First-principles data

Q: What does DFT-PBEsol give for (In, H) co-doped anatase TiO₂ (1 In_Ti + 1 H_i in 16 f.u.) (min-energy config. found, stress = 0, SG Pm) (remark: not checked against measurements)?
A: The lowest zone-center optical phonon (49-atom cell, no LO-TO splitting) is 52 cm-1 and the highest zone-center optical phonon (49-atom cell, no LO-TO splitting) is 3397 cm-1.

Q: What does DFT-PBEsol give for Cd-alloyed rock-salt MgO containing 4 Cd in place of Mg per 16 formula units (one SQS supercell relaxed to zero stress, P1 symmetry) (remark: not checked against measurements)?
A: The lowest zone-center optical phonon (32-atom cell, no LO-TO splitting) is 118 cm-1 and the highest zone-center optical phonon (32-atom cell, no LO-TO splitting) is 592 cm-1.

Q: What does DFT-PBEsol give for Mg-substituted BaZrO₃ perovskite (1 Mg replacing Zr, 1 O vacancy, 8-f.u. cell) (lowest-energy configuration found, relaxed to zero stress, space group Cm) (remark: not checked against measurements)?
A: The lowest zone-center optical phonon (39-atom cell, no LO-TO splitting) is 29 cm-1 and the highest zone-center optical phonon (39-atom cell, no LO-TO splitting) is 804 cm-1.

Task: estimate the DFT-PBEsol result for perovskite BaTiO3 with 3 Nd for Ba and 3 Al for Ti in 8 formula units (one quasi-random cell, stress-free, space group P1) (remark: not checked against measurements).
Answer: lowest zone-center optical phonon (40-atom cell, no LO-TO splitting) 47 cm-1 and highest zone-center optical phonon (40-atom cell, no LO-TO splitting) 802 cm-1